Simulation summary

OH-functionalized amorphous SiO₂ (4.1 groups/nm²), reaction O-H* + O-B(OEt)2* → (O)2B(OEt)* + EtOH (later ligand exchange; following O-H* + B(OEt)3 → O-B(OEt)2* + EtOH; the grafted B is bonded to one O of the surface), slab area 1.45 nm² per cell; transition-state theory on HSE06-D3(BJ)//r2SCAN+rVV10 with a ωB97M-V cluster correction (remark: r2SCAN+rVV10 missed its lab check on barriers; one patch of a glass that a learned potential made); log10 of the rate constant of crossing the barrier in s⁻¹ (100 °C) -1.4; log10 of the rate constant of crossing the barrier in s⁻¹ (200 °C) 1.2; log10 of the rate constant of crossing the barrier in s⁻¹ (300 °C) 2.9; log10 of the rate constant of crossing the barrier in s⁻¹ (400 °C) 4.2
H-covered Si(001)-2×1, reaction GeH3SiH3(g) + H* → SiH3* + GeH4(g) (exchange with a surface group; the molecule's Si atom gives one of its own H atoms to the leaving group, and takes the surface's) at a surface Si atom, 2.36 nm² cell; transition-state theory on HSE06-D3(BJ)//r2SCAN+rVV10 (remark: not checked against measurements; a lower path may exist); log10 of the rate constant of crossing the barrier in s⁻¹ (from the adsorbed state, 800 °C) 3.5; log10 of the rate constant of crossing the barrier in s⁻¹ (from the adsorbed state, 1000 °C) 5.0
β-Si₃N₄(0001) surface with 6.0 NH₂/nm² and 6.0 NH/nm², reaction N-H* + Y(MeCp)3 → N-Y(MeCp)2* + MeCpH (first ligand exchange), slab area 1.50 nm² per cell; transition-state theory on HSE06-D3(BJ)//r2SCAN+rVV10 with a ωB97M-V cluster correction (remark: r2SCAN+rVV10 missed its lab check on barriers); log10 of the rate constant of crossing the barrier in s⁻¹ (from the adsorbed state, 100 °C) -12.9; log10 of the rate constant of crossing the barrier in s⁻¹ (from the adsorbed state, 200 °C) -7.6; log10 of the rate constant of crossing the barrier in s⁻¹ (from the adsorbed state, 300 °C) -4.1; log10 of the rate constant of crossing the barrier in s⁻¹ (from the adsorbed state, 400 °C) -1.7